First-principles data

Crystal  Case  Method  Remark  ε_vert(-1→-2) − E_VBM [eV]  EC − Et, vertical transition -1 → -2 [eV]  ε_vert(-2→-1) − E_VBM [eV]  EC − Et, vertical transition -2 → -1 [eV]
O66.67Te33.33 glass  point defect C(i), mean over sites  HSE06 hybrid DFT  this method missed its lab check; a learned potential made the glass; only 1 of 6 sites gave a value  3.16  0.71  1.43  2.45